{"compound": "magnesium germanium nitride", "space_group": "R-3m", "measured": "MgGeN2 (Pna21): density = 4.41 g/cm³ (X-ray density, X-ray powder diffraction)", "method": "PBEsol", "lattice parameter a [Å]": 2.964, "length of lattice vector c [Å]": 14.91, "ρ_calc [g/cc]": 5.487, "mean NN distance [Å]": 2.079, "min. Ge–1NN distance [Å]": 2.040, "longest center-to-vertex distance in the Ge coordination polyhedron [Å]": 2.040}